DFT results

| Formula | Space group | Functional | Result |
|---|---|---|---|
| CaAu$_{6}$Bi$_{2}$ | P3m1 | r2SCAN meta-GGA | total DOS at the Fermi energy calculated with SOC 0.32 per eV per atom |
| Ca$_{2}$NpMoO$_{6}$ | P2$_{1}$/c | r2SCAN+U | convex hull distance ΔE$_{hull}$ 58 meV/atom; crystallographic density D$_{x}$ 6.38 g/cm^3 |